MS2 run on InTlK2 [#216] finished: electronic density of states near the Fermi level (within about 0.2 eV) = 0.233 states/eV per atom, average vF = 5.806 10⁵ m/s
rev-vdW-DF2 run on AlRuLa2O6 [#123], at 6 GPa finished: electronic density of states near the Fermi level (within about 0.2 eV) = 0.348 states/eV per atom, spin polarization around the Fermi energy = -4.12 %, largest on-site spin moment = 0.127 μB
rVV10 run on Pt2Co3Mn3 [#99] (remark: not the ground state) finished: electronic density of states near the Fermi level (within about 0.2 eV) = 1.165 states/eV per atom, spin polarization around the Fermi energy = -28.26 %, largest on-site spin moment = 3.362 μB
PBE run on Re2TiTa [#10] finished: electronic density of states near the Fermi level (within about 0.2 eV) = 0.521 states/eV per atom, average vF = 5.178 10⁵ m/s
PBEsol run on Co3Ag3In2Bi2 [Pmm2] finished: electronic density of states near the Fermi level (within about 0.2 eV) = 0.526 states/eV per atom, spin polarization around the Fermi energy = -36.21 %, largest on-site spin moment = 1.254 μB
PBE+D3(BJ) run on TiZnPbS4 [#160] finished: electronic density of states near the Fermi level (within about 0.2 eV) = 0.475 states/eV per atom, spin polarization around the Fermi energy = 15.72 %, largest on-site spin moment = 0.108 μB
PBEsol run on SnGe [#51] (remark: doubtful) finished: electronic density of states near the Fermi level (within about 0.2 eV) = 0.098 states/eV per atom
LDA run on Sn2GeSi [P3m1], +2% uniaxial strain along [0001] finished: electronic density of states near the Fermi level (within about 0.2 eV) = 0.232 states/eV per atom, stress along the uniaxial loading direction (positive for tension) = 1.981 GPa